Computed values

Calculations on a C atom (in C2H6In; bonded to 3 H and In; one of 2 alike) of reacted InMe3 (split into C2H6In (on Ge) and CH3 (on Ge)) on H-terminated Ge(100)-(2×1) (one H per dimer atom) (adsorbed at an areal density of 0.78/nm²) with r2SCAN ΔSCF on r2SCAN+rVV10 geometries (remark: its lab check passed, but had no case like this; other products may be lower) yield a BE(C 1s) relative to E_vac of the surface prior to adsorption (single-line experimental calibration) of 288.43 eV.
Calculations on a C atom (in C5H5; bonded to H and 2 C; one of 3 alike) of reacted MgCp2 (turned into C10H10ClMg (with Cl from the slab, on Cl and Si)) on Cl:Si₀.₅Ge₀.₅(100)-(2×1) with both atoms of every dimer singly Cl-terminated (adsorbed at an areal density of 0.82/nm²) with PBEsol ΔSCF on r2SCAN+rVV10 geometries (remark: its lab check passed, but had no case like this; one random arrangement of the alloy; other products may be lower; less sure, as electrons probably drifted into a level that the hole pulls down) yield a BE(C 1s) relative to E_vac of the surface prior to adsorption (single-line experimental calibration) of 289.67 eV.
Calculations on a C atom (in CH3Ga; bonded to 3 H and Ga) of reacted GaMe3 (split into CH3Ga (on Ga and N) and 2 × CH3 (on Ga)) on clean (10-10)-oriented GaN surface (adsorbed at an areal density of 1.01/nm²) with PBEsol ΔSCF on r2SCAN+rVV10 geometries (remark: its lab check passed, but had no case like this; other products may be lower) yield a BE(C 1s) relative to E_vac of the surface prior to adsorption (single-line experimental calibration) of 289.81 eV.
With r2SCAN ΔSCF on r2SCAN+rVV10 geometries, we obtain for a C atom (in C4H12NSi; bonded to 3 H and N; one of 2 alike) of reacted SiMe3(NMe2) (split into C4H12NSi (on C) and CH3 (on C)) on bare diamond(100) with an (2×1) reconstruction of symmetric dimers (adsorbed at an areal density of 0.99/nm²) (remark: its lab check passed, but had no case like this; other products may be lower) a BE(C 1s) relative to E_vac of the surface prior to adsorption (single-line experimental calibration) of 291.01 eV, a C 1s binding energy shift relative to the substrate peak of 0.06 eV, an initial-state contribution to the substrate-referenced carbon 1s binding-energy shift of -0.94 eV and a final-state relaxation term in BE(C 1s) − BE(substrate C 1s) of 1.00 eV.
Calculations on a C atom (bonded to 3 H and C; one of 2 alike) of intact adsorbed iPrOH on hydroxylated m-HfO₂(-111) with 2.3 terminal OH, 2.3 bridging OH and 2.3 H₂O per nm² (adsorbed at an areal density of 0.76/nm²) with r2SCAN ΔSCF on r2SCAN+rVV10 geometries (remark: its lab check passed, but had no case like this) yield a BE(C 1s) relative to E_vac of the surface prior to adsorption (single-line experimental calibration) of 290.22 eV.
Calculations on a C atom (in CH3Cd; bonded to 3 H and Cd) of reacted CdMe2 (split into CH3Cd (on Cu) and CH3 (on Cu)) on Cu(111) (clean surface) (adsorbed at an areal density of 1.14/nm²) with PBEsol ΔSCF on r2SCAN+rVV10 geometries (remark: its lab check passed, but had no case like this; other products may be lower; the hole is probably overscreened in this small cell; a charge-transfer final state, so the main line may lie higher) yield a C 1s core-level binding energy (CLBE, Fermi-level reference, aligned to one measured peak) of 283.23 eV.
With r2SCAN ΔSCF on r2SCAN+rVV10 geometries, we obtain for a C atom (in C2H6N; bonded to 3 H and N; one of 2 alike) of reacted Hf(NMe2)4 (split into C6H18HfN3 (on O and Ti) and C2H6N (on Ti)) on clean rutile TiO₂(110) (adsorbed at an areal density of 0.87/nm²) (remark: its lab check passed, but had no case like this; other products may be lower) a BE(C 1s) relative to E_vac of the surface prior to adsorption (single-line experimental calibration) of 291.19 eV.
With r2SCAN ΔSCF on r2SCAN+rVV10 geometries, we obtain for a C atom (in C12H10Co2O6; bonded to O and Co; one of 4 alike) of reacted dicobalt hexacarbonyl tert-butylacetylene (rearranged) on bare Al(111) (coverage 0.91 per nm²) (remark: its lab check passed, but had no case like this; other products may be lower) a C 1s core-level binding energy (CLBE, Fermi-level reference, aligned to one measured peak) of 286.53 eV.
With PBEsol ΔSCF on r2SCAN+rVV10 geometries, we obtain for a C atom (in a molecule with no bond to the surface; bonded to 2 H, O and C; one of 4 alike) of intact adsorbed Si(OEt)4 on NH₂/NH-terminated β-Si₃N₄(0001) with 6.0 NH₂ nm⁻² and 6.0 NH nm⁻² (adsorbed at an areal density of 0.67/nm²) (remark: its lab check passed, but had no case like this) a BE(C 1s) relative to E_vac of the surface prior to adsorption (single-line experimental calibration) of 290.96 eV.
Calculations on a surface C atom (bonded to 3 H, and to Si of the adsorbate; 1.1 Å below the adsorbate-free surface's top heavy atom) beside reacted SiCl2 (turned into CH3Cl2Si (with CH3 from the slab, on Si)) on α-cristobalite SiO₂(101) surface with 2.4 OSi(CH3)3 and 2.4 OH groups per nm² (adsorbed at an areal density of 0.61/nm²) with PBEsol ΔSCF on r2SCAN+rVV10 geometries (remark: its lab check passed, but had no case like this; one of several forms of this termination; other products may be lower) yield a BE(C 1s) relative to E_vac of the surface prior to adsorption (single-line experimental calibration) of 288.97 eV.
Calculations on a C atom (in C2H6Al; bonded to 3 H and Al; one of 2 alike) of the adsorbed product of the step O-H* + AlMe3 → O-AlMe2* + CH4 on GaAs (110) face with all top gallium sites singly occupied by OH and all top arsenic sites singly occupied by hydrogen (adsorbed at an areal density of 0.74/nm²) with HSE06 ΔSCF on r2SCAN+rVV10 geometries (remark: its lab check passed, but had no case like this; the surface is metastable, as it has a lower form; the product may have lower forms) yield a BE(C 1s) relative to E_vac of the surface prior to adsorption (single-line experimental calibration) of 287.55 eV.
With r2SCAN ΔSCF on r2SCAN+rVV10 geometries, we obtain for a C atom (in C2H5; bonded to 2 H and C, and to Al of the surface) of the adsorbed product of the step ZnEt2 → ZnEt* + Et* on clean (10-10)-oriented AlN surface (adsorbed at an areal density of 1.08/nm²) (remark: its lab check passed, but had no case like this; the product may have lower forms) a BE(C 1s) relative to E_vac of the surface prior to adsorption (single-line experimental calibration) of 288.31 eV.
With r2SCAN ΔSCF on r2SCAN+rVV10 geometries, we obtain for a C atom (bonded to H, 2 C and Pt, and to Al of the surface) of intact adsorbed Pt(MeCp)Me3 on clean (110)-oriented RuAl surface (adsorbed at an areal density of 1.00/nm²) (remark: its lab check passed, but had no case like this; partly dissociated, with a bond stretched by over 18%; at best metastable, as a reacted form is lower) a C 1s core-level binding energy (CLBE, Fermi-level reference, aligned to one measured peak) of 283.65 eV.
Calculations on a C atom (bonded to 2 H and 2 C; one of 2 alike) of intact adsorbed BuSH on pristine (010) facet of Pnma NiSi (smallest lattice constant b) (adsorbed at an areal density of 0.89/nm²) with PBEsol ΔSCF on r2SCAN+rVV10 geometries (remark: its lab check passed, but had no case like this; the thin slab distorts; the surface is metastable, as it has a lower form; at best metastable, as a reacted form is lower; the hole is probably overscreened in this small cell) yield a C 1s core-level binding energy (CLBE, Fermi-level reference, aligned to one measured peak) of 285.05 eV.
Calculations on a C atom (in C4H10Ga; bonded to 2 H, C and Ga; C-C 1.53 Å, C-Ga 1.97 Å) of the adsorbed product of the step O-H* + GaEt3 → O-GaEt2* + C2H6 on hydroxylated bixbyite In₂O₃(111) substrate with 3.4 × 10¹⁴ bridging OH groups/cm² (adsorbed at an areal density of 0.56/nm²) with r2SCAN ΔSCF on r2SCAN+rVV10 geometries (remark: its lab check passed, but had no case like this; the product may have lower forms) yield a BE(C 1s) relative to E_vac of the surface prior to adsorption (single-line experimental calibration) of 287.75 eV.
With PBEsol ΔSCF on r2SCAN+rVV10 geometries, we obtain for a C atom (bonded to 3 H and C; 2.6 Å above the adsorbate-free surface's top heavy atom) of intact adsorbed Zr(NEtMe)4 on a-Al₂O₃ functionalized with OH at 7.2 groups/nm² (adsorbed at an areal density of 0.45/nm²) (remark: its lab check passed, but had no case like this; one small patch, and a learned potential made the glass; the surface is metastable, as it has a lower form; at best metastable, as a reacted form is lower; a bond of the surface opens) a BE(C 1s) relative to E_vac of the surface prior to adsorption (single-line experimental calibration) of 289.71 eV.
Calculations on a C atom (bonded to 2 H, C and In) of intact adsorbed (3-dimethylaminopropyl)dimethylindium on a-InGaZnO₄ functionalized with OH at 6.9 groups/nm² (adsorbed at an areal density of 0.86/nm²) with PBEsol ΔSCF on r2SCAN+rVV10 geometries (remark: its lab check passed, but had no case like this; one small patch, and a learned potential made the glass; the surface is metastable, as it has a lower form; partly dissociated, with a bond stretched by over 18%; a bond of the surface opens) yield a BE(C 1s) relative to E_vac of the surface prior to adsorption (single-line experimental calibration) of 288.37 eV.
With r2SCAN ΔSCF on r2SCAN+rVV10 geometries, we obtain for a C atom (in C3H9Si; bonded to 3 H and Si; one of 3 alike) of reacted SiHMe3 (split into C3H9Si (on Pt) and H (on Pt)) on Pt(111) (clean surface) (adsorbed at an areal density of 0.94/nm²) (remark: its lab check passed, but had no case like this; other products may be lower) a C 1s core-level binding energy (CLBE, Fermi-level reference, aligned to one measured peak) of 282.98 eV.
Calculations on a C atom (bonded to H and 3 F) of intact adsorbed CHF3 on bare monoclinic ZrO2(-111) (coverage 0.75 per nm²) with HSE06 ΔSCF on r2SCAN+rVV10 geometries (remark: its lab check passed, but had no case like this; less sure, as electrons probably drifted into a level that the hole pulls down) yield a BE(C 1s) relative to E_vac of the surface prior to adsorption (single-line experimental calibration) of 298.09 eV.
With PBEsol ΔSCF on r2SCAN+rVV10 geometries, we obtain for a C atom (bonded to 3 H and C; C-C 1.53 Å; one of 3 alike) of intact adsorbed Hf(NEtMe)4 on Mo(110)-(2×1) with 0.5 ML of O in threefold hollow sites (adsorbed at an areal density of 0.55/nm²) (remark: its lab check passed, but had no case like this; at best metastable, as a reacted form is lower) a C 1s core-level binding energy (CLBE, Fermi-level reference, aligned to one measured peak) of 284.59 eV.
Calculations on a C atom (in C2H6Al; bonded to 3 H and Al; one of 2 alike) of the adsorbed product of the step O-H* + AlMe3 → O-AlMe2* + CH4 on hydroxylated rutile SnO₂(110) with terminal OH groups at 4.7 per nm² and bridging OH groups at 4.7 per nm² (adsorbed at an areal density of 0.78/nm²) with PBEsol ΔSCF on r2SCAN+rVV10 geometries (remark: its lab check passed, but had no case like this; the product may have lower forms) yield a BE(C 1s) relative to E_vac of the surface prior to adsorption (single-line experimental calibration) of 288.09 eV.
Calculations on a C atom (in C5H5Ni; bonded to H, 2 C and Ni; one of 5 alike) of reacted NiCp2 (split into C5H5Ni (on N) and C5H5 (on Ti)) on bare TiN(100) (coverage 0.86 per nm²) with r2SCAN ΔSCF on r2SCAN+rVV10 geometries (remark: its lab check passed, but had no case like this; other products may be lower) yield a C 1s core-level binding energy (CLBE, Fermi-level reference, aligned to one measured peak) of 284.89 eV.
With r2SCAN ΔSCF on r2SCAN+rVV10 geometries, we obtain for a C atom (in C4F3; bonded to 2 C and F) of reacted hexafluorobutadiene (split into 3 × F (on La) and C4F3 (on La and O)) on clean h-La₂O₃(0001) surface (adsorbed at an areal density of 0.83/nm²) (remark: its lab check passed, but had no case like this; other products may be lower; a little less sure, as it converged slowly) a BE(C 1s) relative to E_vac of the surface prior to adsorption (single-line experimental calibration) of 292.30 eV.
Calculations on a C atom (in CO; bonded to O, and to 3 Ta of the surface) of reacted CO2 (split into CO (on Ta) and O (on Ta)) on Ta(110) (clean surface) (adsorbed at an areal density of 0.81/nm²) with r2SCAN ΔSCF on r2SCAN+rVV10 geometries (remark: other products may be lower) yield a C 1s core-level binding energy (CLBE, Fermi-level reference, aligned to one measured peak) of 283.84 eV.